An In atom (with a share of the trapped electrons; neighbours O at 2.18, 2.26, 2.35 and 2.46 Å; nearest metal Zn at 2.60 Å; 4.01 Å from the defect) at interstitial H (charge -1; as a hydroxyl; nearest metals In at 2.5 Å, Zn at 2.5 Å, In at 2.6 Å, In at 2.6 Å and Zn at 2.7 Å) in In-Ga-Zn oxide (amorphous, 2:1:1 metal atomic ratio) was studied in LAK ΔSCF on r2SCAN geometries (remark: not checked against measurements; a learned potential made the glass; metals trap two of the electrons, and in HSE06 such forms are almost never as stable as charge +1; without the cell's charged background, about 0.2 eV higher per unit of positive charge), where its In 3d binding energy relative to the average for indium in the defect-free film equals -0.23 eV.

An O atom (bonded to 2 In and 1 Ga; 2.69 Å from the defect) at an O vacancy holding one H (charge -1; as H on metal; the missing O was bonded to 2 In and 1 Ga; nearest metals Ga at 1.6 Å, In at 2.3 Å, Ga at 3.3 Å, In at 3.6 Å and In at 3.7 Å) in underdense amorphous InGaZnO₄ of density 4.75 g/cm³ was studied in r2SCAN (remark: such values missed their lab check; a learned potential made the glass; metals trap two of the electrons, and in HSE06 such forms are almost never as stable as charge +1), where its ¹⁷O QCC (C_Q) equals 5.58 MHz and its EFG asymmetry parameter η equals 0.49.

An O atom (bonded to 2 In and 1 Ga; 3.15 Å from the defect) at an O vacancy holding two H (charge +2; as one H on metal and a hydroxyl; the missing O was bonded to 2 In and 2 Ga; nearest metals Ga at 1.8 Å, Ga at 2.2 Å, In at 2.4 Å, In at 2.5 Å and Zn at 3.5 Å) in In-Ga-Zn oxide (amorphous, 4:2:3 metal atomic ratio) was studied in LAK on r2SCAN geometries (remark: such values missed their lab check; a learned potential made the glass), where its ¹⁷O QCC (C_Q) equals 5.05 MHz.

Within HSE06-D3(BJ)//r2SCAN+rVV10, the etch step (*Si)Si(OH)3 + HF(g) → *SiH + SiF(OH)3(g) (HF breaking the last Si-Si back bond; once the site has reacted with 2 H2O) on Si(100)-(2×1), with one H on each dimer atom (1.18 nm² cell) (remark: not checked against measurements) is found to have an adsorption energy of the unreacted molecule (negative = exothermic) of -0.44 eV, a ΔE_rxn (separated reactants → separated products) of -1.30 eV, a final-state energy before desorption, relative to the separated reactants of -1.77 eV and a reaction energy of the product desorption step of 0.47 eV.

Within ωB97X-D3(BJ), gaseous GaCl2(NSi2H6)⁻ (doublet, anion of: dichloro(disilylamido)gallium) is found to have a Hirshfeld charge q(Ga) of 0.22 e, a Hirshfeld charge q(Cl) per atom of -0.34 e, a Hirshfeld charge on the disilylamido ligand of -0.54 e, a Hirshfeld ρs(Ga) of 0.68, a Hirshfeld spin density on each chlorine atom of 0.10 and a Hirshfeld spin population on the disilylamido ligand of 0.12.

Within ωB97X-D3(BJ), gaseous Nb(N(CH3)2)I4 is found to have a μ of 4.67 D.

An In atom (bonded to 4 O; to 5 O without the defect; 3.72 Å from the defect) at interstitial H (charge -1; as H on metal; nearest metals Ga at 1.7 Å, Ga at 1.8 Å, In at 2.7 Å, Zn at 3.0 Å and Ga at 3.3 Å) in In-Ga-Zn oxide (amorphous, 2:1:2 metal atomic ratio) was studied in HSE06 on r2SCAN geometries (remark: such values missed their lab check, which had only other elements; a learned potential made the glass; usually not the lowest form at this charge), where its C_Q (e²qQ/h) of ¹¹⁵In equals -201 MHz.

Within transition-state theory on ωB97M-V//r2SCAN+rVV10, the ligand transfer F* + Al(CH3)3 → CH3* + AlF(CH3)2, which hands CH3 to a top Al atom (originally bonded to 5 F) on (11-20) facet of α-AlF₃ (1.39 nm^2 surface supercell) (remark: r2SCAN+rVV10 missed its lab check on barriers; a higher saddle may lie on the way; the products lie above the transition state) is found to have a lg(k/s⁻¹) at 150 °C, reactant already adsorbed of 10.2, a lg(k/s⁻¹) at 250 °C, reactant already adsorbed of 10.8 and a lg(k/s⁻¹) at 350 °C, reactant already adsorbed of 11.2.

Ga on Ti's site in tetragonal BaTiO3 in P4mm (with the pure elements as reservoirs) was studied in r2SCAN with HSE06 band edges (remark: the perfect host is probably unstable at 0 K; not checked against measurements), where its energy of defect formation with the Fermi level at the gap centre equals 5.12 eV and its q minimizing the formation energy E_f(q) at EF = Eg/2 above the VBM equals -1 e.

Within PBEsol ΔSCF on HSE06 geometries, a Si atom (bonded to 1 H at 1.48 Å and 4 O at 1.69 to 1.79 Å; bonded to the added H; 4.3 Å into the amorphous SiO2 from the interface) at interstitial H (charge -1; 5.2 Å into the amorphous SiO2 from the interface) in a stack of monoclinic HfO₂(001) film on an amorphous SiO₂ substrate (remark: atoms' shifts narrowly missed their lab check; one small model of the interface; the frozen core made Si's shifts 12% too large in test molecules) is found to have an EB − ⟨EB⟩ for Si 2p (average taken inside the amorphous SiO₂ without the defect) of -1.93 eV, a silicon 2p chemical shift excluding final-state screening, referred to the average photoemission line inside the amorphous SiO₂ film without the defect of -1.61 eV and a final-state contribution to the Si 2p core-level shift relative to the mean line inside defect-free amorphous SiO₂ of -0.32 eV.

Within transition-state theory on optB88-vdW//r2SCAN+rVV10, the reaction Ru(C6H6)(chd·H)* + H2 → RuH(C6H6)(chd·H)* + H* (with that H on an atom that held the fragment, and then RuC12H16 leaves to the gas) on amorphous SiO2 with 4.1 OH per nm², carrying the product of O-H* + Ru(C6H6)(chd) → O-Ru(C6H6)(chd·H)* (1.45 nm² cell, gas at 10 Pa) (remark: not checked against measurements; a lower path may exist; one patch of a glass that a learned potential made; the precursor's own reaction is doubtful; the reference surface relaxed to a lower form; the slab has a lower form; with estimated vibrations) is found to have an Arrhenius activation energy of the reaction from the adsorbed state at 250 °C of 0.80 eV, a log10(k/s⁻¹) from the adsorbed state at 250 °C of 4.4, a log10(k_rev/s⁻¹) at 250 °C of 7.0 and a log10 of the reaction probability at 250 °C of -11.2.

polar Pca2₁ ZrO₂ containing Sc on 6.25% of cation sites together with compensating O-site vacancies on 1.56% of O sites ((001) layer under equibiaxial strain of +2%, one Zr₃₀Sc₂O₆₃ special quasi-random cell, domain-wall-free polarization reversal through the tetragonal phase) was studied in HSE06 on r2SCAN+rVV10 geometries (remark: the tetragonal structure is no minimum here, so the path may pass by others), where its calculated VBM–CBM gap (at the transition state) equals 5.3 eV.

the SiH₂Cl₂* → SiHCl₂* + H* step on the Si-terminated RhSi(011) slab (MnP prototype, axes b < a < c) was studied in harmonic transition-state theory on r2SCAN+rVV10//rev-vdW-DF2 (remark: the same calculation in rev-vdW-DF2 missed its lab check on barriers), where its base-10 logarithm of the forward reaction rate constant in s⁻¹ at 200 °C equals 12.1, its base-10 logarithm of the forward reaction rate constant in s⁻¹ at 300 °C equals 12.0, its base-10 logarithm of the forward reaction rate constant in s⁻¹ at 400 °C equals 12.0, its 300 °C reverse rate constant per site at unit coverages, log10(k/s⁻¹) equals 0.7 and its base-10 logarithm of the reactive sticking coefficient at 300 °C equals -0.1.

Within r2SCAN, wurtzite AlN doped with B (16.7% of all cation sites), with the dopants restricted to alternating c-planes (stress-free conditions, Al₄₀B₈N₄₈ computational cell, concerted polarization reversal of the whole cell via the layered hexagonal geometry) is found to have a spontaneous polarisation along c, taken as half the switched charge of 144.3 μC cm⁻².

the reaction SiCl2* → SiCl* + Cl* on Cu(111) was studied in RPBE//rev-vdW-DF2, where its Ea from the adsorbed reactant equals 0.49 eV and its apparent activation energy relative to the gas-phase reactant equals -0.70 eV.

an interstitial H atom near the interface of a SiO₂ layer on Si(111) (distance to interface 2 = 0.1 Å, in a-SiO₂, CN(Si) = 2 at q = +1, CN(Si) = 1 at q = -1) was studied in HSE06 (remark: one site in one model; shallow levels aren't counted), where its thermodynamically stable charge state with the Fermi level at the Si valence band maximum equals 1 e and its q(EF = EC), Si equals -1 e.

the gas-phase dissociation MoO2Cl2 → MoOCl2 + O was studied in ωB97M-V//ωB97X-D3(BJ) (remark: not checked against measurements; unsure, as CCSD(T) disagrees), where its bond dissociation energy (BDE) at 0 K equals 5.75 eV.

Within r2SCAN, an O vacancy (charge +1; the missing O was bonded to 2 Ga and 1 Zn; nearest metals Ga at 1.8 Å, Ga at 1.9 Å, Zn at 2.7 Å, Ga at 3.5 Å and Zn at 3.6 Å) in amorphous In-Ga-Zn oxide (In:Ga:Zn = 1:3:2) (remark: not checked against measurements; a learned potential made the glass; this form is never the stable one in HSE06) is found to have a square root of the second central moment of the full EPR spectrum due to In, Ga and H hyperfine interactions of 50.7 mT, an rms EPR linewidth ΔB_rms (whole pattern, In, Ga and H hyperfine structure, top-contributing nucleus left out) of 33.6 mT and a spin participation number divided by the number of atoms in the cell (N ≈ 170) of 0.048.

Hf(NH)I₄* dissociation to Hf(NH)I₃* + I* on the HfN(100) surface exposing both Hf and N was studied in harmonic transition-state theory on r2SCAN+rVV10//rev-vdW-DF2 (remark: the same calculation in rev-vdW-DF2 missed its lab check on barriers; the program warned about an electronic state), where its base-10 logarithm of the forward reaction rate constant in s⁻¹ at 200 °C equals 9.0, its base-10 logarithm of the forward reaction rate constant in s⁻¹ at 300 °C equals 9.6, its base-10 logarithm of the forward reaction rate constant in s⁻¹ at 400 °C equals 10.0 and its 300 °C reverse rate constant per site at unit coverages, log10(k/s⁻¹) equals 0.2.

the gas-phase dissociative ionization e⁻ + InMe(NEtMe) → InMe⁺ + NEtMe + 2 e⁻ was studied in PBE0-D3(BJ)//ωB97X-D3(BJ) (remark: not checked against measurements), where its thermochemical threshold at 0 K equals 8.31 eV.

The reaction Si-CH3 + H2O → Si-OH + CH4 of one molecule with one Si-CH3 bond in amorphous carbon-doped silicon oxide (SiCOH) with a methyl/Si molar ratio of one third (represented by Si₃₀C₁₀O₅₅H₃₀) (at one 1.83 Å bond picked as typical, with the attacked Si bonded to O at 1.61, O at 1.62, O at 1.64 and C at 1.83 Å, and the leaving C to 3 H and 1 Si at angles of 110°, 111° and 112° to the bond) was studied in transition-state theory on r2SCAN+rVV10 (remark: not checked against measurements; the glass is a bond-switching model; may be several orders of magnitude too high; no tunnelling or back reaction), where its log10 rate coefficient (s⁻¹, molecule already at the bond, 25 °C) equals -21.6 and its base-10 logarithm of the per-bond reaction rate in s⁻¹ under equilibrium with the gas phase (p = 1 bar, T = 25 °C) equals -23.8.

polar orthorhombic (Pca21) Hf0.5Zr0.5O2 with Fe on 12.5% of the cation sites and compensating vacancies on 3.12% of the O sites (stress-free, one quasi-random Hf14Zr14Fe4O62 cell, uniform polarization reversal through the tetragonal structure) was studied in LDA (remark: not checked against measurements), where its ferroelectric switching energy barrier equals 69.4 meV per formula unit, its relative energy of the reversed state (initial state = 0, dopants not redistributed) equals 61.0 meV per formula unit and its spontaneous polarisation along c, taken as half the switched charge equals 45.9 μC cm⁻².

Within r2SCAN+rVV10, Cl on S's site beside Cl on S's site in the same plane in free-standing monolayer 2H-WS2 is found to have a stable defect charge q (EF = midgap) of 1 e.

An O atom (bonded to 3 Ga; 3.47 Å from the defect) at an O vacancy (charge +2; the missing O was bonded to 3 Ga; nearest metals Ga at 1.7 Å, Ga at 2.1 Å, Ga at 2.2 Å, Ga at 2.4 Å and Ga at 3.2 Å) in amorphous oxide of In and Ga in the atomic ratio 1:5 was studied in r2SCAN (remark: such values missed their lab check; a learned potential made the glass), where its ¹⁷O QCC (C_Q) equals 4.83 MHz and its EFG asymmetry parameter η equals 0.79.